First-principles data

compound & space group & theory & result \\
\hline
InCr(BF$_{4}$)$_{2}$ & C2/m & r²SCAN+U & mean Bader basin volume (In) 28.7 Å³; mean Bader basin volume (Cr) 14.8 Å³; mean Bader basin volume (B) 1.0 Å³; mean Bader basin volume (F) 15.6 Å³ \\
Ag$_{6}$Au$_{2}$Ga & C2/m & r2SCAN meta-GGA & mean Bader basin volume (Ag) 17.1 Å³; mean Bader basin volume (Au) 20.1 Å³; mean Bader basin volume (Ga) 13.5 Å³ \\
Pt$_{3}$AgAu$_{2}$ & P-3m1 & r2SCAN meta-GGA & mean Bader basin volume (Pt) 16.8 Å³; mean Bader basin volume (Ag) 14.7 Å³; mean Bader basin volume (Au) 16.0 Å³ \\
rubidium astatide & Fm-3m & r²SCAN+rVV10 & mean Bader basin volume (Rb) 31.4 Å³; mean Bader basin volume (At) 71.2 Å³ \\